Task: estimate the DD-r2SCANH with spin-orbit coupling result for PbSiN2 (Pna21).
Answer: theoretical band gap 2.11 eV

Q: What does HSE06 give for monoclinic RuBiSe (P21/c)?
A: The theoretical band gap is 0.95 eV.

Q: What does r²SCAN give for monoclinic Li8Sb2O9 (C2/m)?
A: The theoretical band gap is 3.11 eV.

Task: estimate the HSE06 result for trigonal In2Ca2S5 (P-3m1).
Answer: theoretical band gap 1.67 eV

Q: What does HSE06 give for CsSrI3 (R-3)?
A: The theoretical band gap is 5.07 eV.

Q: What does DD-r2SCANH with spin-orbit coupling give for monoclinic TiBe2La2O7 (C2/c)?
A: The theoretical band gap is 5.30 eV.

Task: estimate the r²SCAN result for rhombohedral IrO2H (R3m).
Answer: theoretical band gap 1.88 eV

Task: estimate the HSE06 result for rhombohedral NbSc2LiO6 (R3).
Answer: theoretical band gap 5.62 eV

Q: What does HSE06 give for triclinic In3Hg2K3O8 (P-1)?
A: The theoretical band gap is 3.00 eV.

Task: estimate the HSE06 result for orthorhombic cadmium metavanadate (Cmce).
Answer: theoretical band gap 4.18 eV

Q: What does HSE06 give for CdPtF6 (R-3)?
A: The theoretical band gap is 4.53 eV.

Q: What does r²SCAN give for orthorhombic Ni5Mg2B4 (Fmmm)?
A: The theoretical band gap is 0.00 eV.

Task: estimate the HSE06 result for rhombohedral TlRbO2 (R-3m).
Answer: theoretical band gap 2.03 eV

Task: estimate the HSE06 with spin-orbit coupling result for orthorhombic Bi2RbF7 (Cmm2).
Answer: theoretical band gap 4.86 eV

Task: estimate the HSE06 result for hexagonal Mg3KCs2P3 (P-62m).
Answer: theoretical band gap 1.51 eV

Task: estimate the DD-RSH-CAM result for antifluorite sodium oxide.
Answer: theoretical band gap 5.77 eV